Calculations on Hg4SeTe2S (Pm, No. 6) with DFT (LDA) (remark: doubtful: it includes the strain energy of another functional's geometry) yield a Hg4SeTe3–Hg4SeS3 mixing energy (Pmm2 endmembers as reference) of 8.622 meV per atom.